First-principles data

Within r2SCAN, Cu2CaSiS2Se2 [Fmm2] is found to have a formation energy of -0.9 eV/atom.
AlGa2PO7 [Cm] was studied in LDA, where its formation energy equals -2.5 eV/atom.
SnCdAsSb [R3m] was studied in PET-OMat-S (machine-learned potential), where its formation energy equals -0.1 eV/atom.
CaCsSCl [R3m] was studied in optPBE-vdW, where its formation energy equals -2.1 eV/atom.
Ca2BaTe3 [P-3m1] was studied in PBEsol, where its formation energy equals -1.7 eV/atom.
Rb2AsOF5 [I4mm] was studied in SevenNet-0+D3(BJ) (machine-learned potential), where its formation energy equals -2.4 eV/atom.
AlIn6AsSb6 [Imm2] was studied in PET-MAD-S 1.6 (machine-learned potential), where its formation energy equals -0.3 eV/atom.
Within r2SCAN, Al5Co2Ru3 [P4/mmm] is found to have a formation energy of -0.6 eV/atom.
CaMgSn2O6 [R3] was studied in LDA (remark: doubtful: it includes the strain energy of another functional's geometry), where its formation energy equals -2.6 eV/atom.
Within LDA, AgSb [Amm2] (remark: doubtful: it includes the strain energy of another functional's geometry) is found to have a formation energy of 0.2 eV/atom.
Ag2CuLi3At6 [P31m] was studied in PET-MAD-S 1.6 (machine-learned potential), where its formation energy equals -0.7 eV/atom.
KCsS [R-3m] was studied in r2SCAN, where its formation energy equals -1.2 eV/atom.